Computed values

Compound & System & Method & Remark & Adsorption energy (negative if bound) [eV] \\
\hline
HCOOH adsorbate on a bare germanium (100) substrate, p(2×2) buckled-dimer surface & coverage 0.78 × 10¹⁴ cm⁻², molecular state & r²SCAN+rVV10 & this method missed its lab check & -0.89 \\